Task: estimate the HSE06 ΔSCF on r²SCAN+rVV10 geometries result for a surface O atom (bonded to 3 Hf, and to Zr of the adsorbate; 1.1 Å below the adsorbate-free surface's top heavy atom) beside the adsorbed product of the step O-H* + ZrCp(NMe2)3 → O-Zr(C5H5)(NMe2)2* + HNMe2 on hydroxylated monoclinic HfO2 (-111) facet with 2.3 terminal OH and 2.3 μ-OH groups per nm² (coverage 0.76 per nm²) (remark: its lab check passed, but had no case like this; the product may have lower forms).
Answer: O 1s core ionization energy (relative to the vacuum level of the surface with no adsorbate, calibrated using one experimental peak) 535.13 eV and O 1s core-level shift with respect to the substrate line -0.07 eV

Q: What does PBEsol ΔSCF on r²SCAN+rVV10 geometries give for a surface O atom (bonded to 2 Ta; 2.0 Å below the adsorbate-free surface's top heavy atom) beside the adsorbed product of the step O-Zr(C5H5)(NMe2)2* + H2O → O-Zr(C5H5)(NMe2)(OH)* + HNMe2 (earlier: ZrCp(NMe2)3 binds at O-H and loses NMe2 as HNMe2) on a-Ta2O5 (4.7 OH/nm²) (coverage 0.79 per nm²) (remark: its lab check passed, but had no case like this; one small patch, and a learned potential made the glass; the surface is metastable, as it has a lower form; the product may have lower forms)?
A: The O 1s core ionization energy (relative to the vacuum level of the surface with no adsorbate, calibrated using one experimental peak) is 534.76 eV and the O 1s core-level shift with respect to the substrate line is -0.59 eV.